DFT results

When a substitutional Hf atom (Hf<sub>Si</sub>) in Si (neutral, Hf relaxed off-center, defect concentration 1 × 10²⁰ cm⁻³, 300 K, RTA) is calculated with HSE06 (partly with r2SCAN force constants) + T-matrix and Boltzmann transport (remark: the same calculation in r2SCAN missed its lab check; from a small supercell, whose images affect the defect strongly), the phonon frequency at 50% cumulative lattice thermal conductivity is 1.9 THz and the MFP at the 50% point of the phonon thermal conductivity accumulation function is 71 nm.
We ran HSE06 on r2SCAN+rVV10 geometries on Gd-substituted Pbca Hf<sub>0.5</sub>Zr<sub>0.5</sub>O<sub>2</sub> (antipolar orthorhombic), Gd/(all cations) = 6.25%, compensating O vacancy site fraction = 1.56% (lattice-matched to the polar phase's (111) plane under +2% biaxial strain, own minimum-energy orientation, cation disorder from a single Hf<sub>15</sub>Zr<sub>15</sub>Gd<sub>2</sub>O<sub>63</sub> SQS) (remark: not checked against measurements; 4f levels left out) and found that its energy of the highest filled state with respect to the polar Pca2_1 film's, with the anions as the alignment reference is -0.07 eV and its ΔE<sub>CBM</sub> vs polar Pca21 film (anion alignment) is 0.19 eV.
We ran r2SCAN+rVV10//rev-vdW-DF2 on the reaction W(CH2)* → W* + CH2* on Si-terminated tetragonal WSi2(112) (remark: the same calculation in rev-vdW-DF2 missed its lab check) and found that its E<sub>TS</sub> − E<sub>IS</sub>, with the adsorbed reactant as initial state is 1.50 eV.
We ran LAK on r2SCAN geometries on an O atom (bonded to 2 In and 1 Ga at 1.84 to 2.22 Å) in a-InGaZnO (In:Ga:Zn = 2:2:1) (quenched structure 6, no defects) (remark: such values missed their lab check; a learned potential made the glass) and found that its C_Q(¹⁷O) is 4.69 MHz.
We ran r2SCAN ΔSCF on interstitial Li in monoclinic HfO2 (P21/c) (charge +1, atom: Hf with 7 O at 2.10 to 2.22 Å and 1 Li at 2.60 Å, 2.6 Å from the defect) (remark: such values missed their lab check, which had only other elements; the frozen core may make Hf's shifts 10 to 20% too large) and found that its E<sub>B</sub>(Hf 4f) − E<sub>B</sub>(Hf 4f, perfect crystal) is 0.26 eV, its initial-state component of the hafnium 4f XPS chemical shift, referenced to the defect-free host is 0.27 eV and its final-state contribution to the Hf 4f core-level shift relative to the perfect crystal is -0.01 eV.
When the reaction of Al(CH<sub>3</sub>CH(CH<sub>2</sub>)CH<sub>3</sub>)3Cl* with Ir(CO)<sub>3</sub>* to give Al(CH<sub>3</sub>CH(CH<sub>2</sub>)CH<sub>3</sub>)2Cl* and Ir(CH<sub>3</sub>CH(CH<sub>2</sub>)CH<sub>3</sub>)(CO)<sub>3</sub>* on the Al/Ir-terminated (110) surface of IrAl is calculated with harmonic transition-state theory on rev-vdW-DF2 (remark: this method missed its lab check on barriers; a bond is so stretched that an adsorbate may be little more than its pieces; the barrier may be far too high, as the path may not begin at the reactant's lowest pose; the path may not begin at the reactant's pose), the lg(k<sub>f</sub>/s⁻¹) at 200 °C, site-normalised, unit coverages is -2.6, the lg(k<sub>f</sub>/s⁻¹) at 300 °C, site-normalised, unit coverages is -0.1 and the lg(k<sub>f</sub>/s⁻¹) at 400 °C, site-normalised, unit coverages is 1.6.
When the aqueous conversion of [Sb(OH)3] (trigonal pyramidal, singlet) to [Sb(OH)3(H2O)] (seesaw, singlet) (mass-balanced with liquid-phase water) is calculated with PBE0-D3(BJ)/SMD//B3LYP-D4 with no outer waters (remark: not checked against measurements), the ΔG⦵ at 25 °C is 11.5 kJ/mol.
When titanium-doped P6₃mc ZnO with 2.08% substitution on the zinc sublattice (8.8×10²⁰ dopant atoms/cm³) (neutral dopants arranged periodically, fixed undoped r2SCAN cell, without spin-orbit interaction) is calculated with r²SCAN (remark: not checked against measurements), the Fermi level position above the CBM (pristine host, same electron density, compensating jellium) is 1.481 eV.
We ran ωB97X-D3(BJ) on gaseous Rh(N(CH3)2)(PF3)2 and found that its dipole moment is 2.09 D.
We ran r2SCAN+rVV10 on monolayer WSe<sub>2</sub> with an adsorbed Ru_4 cluster (minimum-energy surface-parallel geometry) and found that its shortest Ru-Ru bond length in the cluster is 2.29 Å, its minimum distance to surface Se atoms is 2.39 Å, its Bader net charge on the supported cluster (positive = electron-deficient) is 0.37 e, its total Hirshfeld spin moment of the cluster is 0.1 μ_B and its cluster adhesion energy referenced to the unrelaxed gas-phase cluster in its supported shape (positive means bound) is 2.66 eV.
When wurtzite Ga0.75Sc0.25N with B on 8.33% of the cation sites (stress-free, one quasi-random Ga32Sc12B4N48 cell, uniform polarization reversal through the layered hexagonal structure) is calculated with LDA (remark: not checked against measurements), the switching barrier E<sub>b</sub> is 240.8 meV per formula unit and the energy offset of the reversed-polarization state from the starting state, without dopant migration is -1.1 meV per formula unit.
We ran HISS on amorphous indium zinc oxide (1:2 In:Zn) with one O replaced by F (remark: a learned potential made the glass; not checked against measurements; some sites trap no further electrons; some of its traps are shallow in r2SCAN, and may ionise in a larger cell) and found that its σ of ε(+1/-1) over sites is 0.46 eV.
When Ge–H bond scission by HF(aq) in the Ge(SiH<sub>3</sub>)F<sub>2</sub>–H cluster model of SiGe (with 3 extra explicit water molecules and 1 M etchant, via an associative route) is calculated with ωB97M-V/SMD//B3LYP-D4 (remark: this method missed its lab check; ωB97M-V's barriers for Ge and SiGe are far above those from measured etch rates), the gas-phase electronic contribution to ΔG‡ at 25 °C is 60.5 kJ/mol, the implicit solvation contribution to the free energy barrier at 25 °C is 13.2 kJ/mol, the zero-point energy contribution to the Gibbs free energy of activation at 25 °C is -3.3 kJ/mol, the thermal enthalpy part of the Gibbs energy barrier at 25 °C is 2.0 kJ/mol and the entropy term (-TΔS) of the free energy barrier at 25 °C is 46.4 kJ/mol.
We ran transition-state theory on rev-vdW-DF2//r2SCAN+rVV10 on aniline adsorbed on β-Si<sub>3</sub>N<sub>4</sub>(0001) slab with coverages of 6.0 nm⁻² for Si-H and 6.0 nm⁻² for NH (1.50 nm² periodic slab model) (remark: not checked against measurements) and found that its Arrhenius parameter E<sub>a</sub> of molecular desorption at 250 °C is 0.48 eV, its common logarithm of k<sub>des</sub> in s⁻¹ for the molecularly adsorbed species leaving intact at 150 °C is 11.1, its common logarithm of k<sub>des</sub> in s⁻¹ for the molecularly adsorbed species leaving intact at 250 °C is 12.3 and its common logarithm of k<sub>des</sub> in s⁻¹ for the molecularly adsorbed species leaving intact at 350 °C is 13.0.
We ran r²SCAN on the Frank partial of vacancy type in cubic AlAs (#216) (partial with b = 1/3⟨111⟩ bounding a (111) stacking fault, ξ ∥ ⟨110⟩, lowest-energy core of those found, dipole supercell with cores 17 Å apart) (remark: not checked against measurements) and found that its min. bond angle (Al core) is 89 °, its widest bond angle at the aluminum core is 144 °, its min. ΔV<sub>Voronoi</sub>/V<sub>bulk</sub>, Al core is -7.0 % and its maximum change in atomic Voronoi volume relative to bulk at the Al core is 18.5 %.
When an O atom (bonded to 2 In and 2 Zn; 3.17 Å from the defect) at an O vacancy (charge 0; the missing O was bonded to 4 In; nearest metals In at 1.9 Å, In at 2.0 Å, In at 2.6 Å, In at 2.6 Å and In at 3.6 Å) in a-InGaZnO (In:Ga:Zn = 3:1:1) is calculated with r²SCAN (remark: not checked against measurements; a learned potential made the glass; with the core hole its sign may differ), the O 1s binding energy shift in the initial-state approximation, relative to the O mean in the pristine film is -0.02 eV and the initial-state O 1s core-level binding energy shift relative to the same atom in the defect-free structure is -0.01 eV.
We ran TASK on V_O with added H near the a-HfO<sub>2</sub>/a-In<sub>3</sub>GaZn<sub>2</sub>O<sub>8</sub> interface (0.8 Å from interface 1 on the amorphous HfO<sub>2</sub> side) (remark: one site in one model; the passivant doesn't stay bonded at the defect; the defect moves or rebonds away from this site; the same calculation in HSE06 missed its lab check) and found that its E(+3/+1) − E<sub>V</sub>, with E<sub>V</sub> of amorphous In<sub>3</sub>GaZn<sub>2</sub>O<sub>8</sub> is 2.01 eV.
When a surface Ru atom (bonded to H, 6 Al and 4 Ru, and to Si of the adsorbate; 0.1 Å above the adsorbate-free surface's top heavy atom) beside reacted SiHMe3 (split into C2H6Si (on Ru), H (on Ru) and CH3 (on Ru)) on clean RuAl(110) surface (areal coverage of 1.00 per square nanometer) is calculated with PBEsol ΔSCF on r2SCAN+rVV10 geometries (remark: its lab check passed, but had no case like this; other products may be lower), the Ru 3d5/2 binding energy shift relative to the substrate peak is 0.33 eV.
When the elementary step CH<sub>3</sub>OH* + * → CH<sub>3</sub>* + OH* on Al-terminated Al<sub>3</sub>Ta(110) is calculated with r2SCAN+rVV10//rev-vdW-DF2 (remark: the same calculation in rev-vdW-DF2 missed its lab check; a structure isn't fully relaxed; the program warned about an electronic state), the E<sub>TS</sub> − E<sub>IS</sub>, with the adsorbed reactant as initial state is 0.88 eV and the E<sub>a</sub>,app (from the gas-phase reactant) is 0.05 eV.
We ran PBEsol ΔSCF on r2SCAN+rVV10 geometries on a Ga atom (in CH3Ga; bonded to C, and to 3 O of the surface) of reacted GaMe3 (split into CH3Ga (on O) and 2 × CH3 (on Al)) on bare α-Al2O3(0001) (coverage 0.73 per nm²) (remark: not checked against measurements; other products may be lower) and found that its Ga 2p3/2 core-level shift with respect to Ga bound to 3 C in gaseous Ga(CH3)3 is -0.31 eV.
We ran scalar-relativistic ωB97M-V on an isolated In⁰–La⁰ atom pair (lowest-energy electronic solution found, head-on encounter, energy as E<sub>CM</sub>) (remark: not checked against measurements) and found that its r<sub>min</sub>(E = 1000 eV) is 0.736 Å and its r<sub>min</sub>(E = 3000 eV) is 0.532 Å.
We ran r2SCAN+rVV10 on a tetragonal P4mm BaTiO<sub>3</sub>(001) ferroelectric capacitor with Pt(001) electrodes under short-circuit boundary conditions (17 cation planes thick, ending in BaO, at -2% biaxial strain, fcc Pt strained to fit the film, abrupt single-domain model, planes counted from the interface that the polarization points away from) (remark: not checked against measurements) and found that its mean Bader charge per cation in cation plane 13 is 1.56 e, its mean Bader charge per cation in cation plane 14 is 2.27 e, its mean Bader charge per cation in cation plane 15 is 1.56 e, its mean Bader charge per cation in cation plane 16 is 2.26 e and its mean Bader charge per cation in cation plane 17 is 1.54 e.
We ran ωB97M-V//ωB97X-D3(BJ) on the gas-phase ion-pair formation e⁻ + Hthd → (CH3)3CC(O)CHC(OH)C(CH2)(CH3)2⁺ (rearranged) + H⁻ + e⁻ (parent molecule: 2,2,6,6-tetramethyl-3,5-heptanedione (enol)) (remark: not checked against measurements) and found that its thermochemical threshold at 0 K is 8.71 eV.
We ran r2SCAN+rVV10 on (Ca, O)-codoped rock-salt AlN with 8.33% of the cations replaced by Ca and 8.33% of the anions by O (unstressed, disorder represented by a single Al<sub>44</sub>Ca<sub>4</sub>N<sub>44</sub>O<sub>4</sub> quasirandom cell) and found that its effective coordination number of oxygen is 4.7 and its mean interatomic distance from O to its bonded neighbors is 2.034 Å.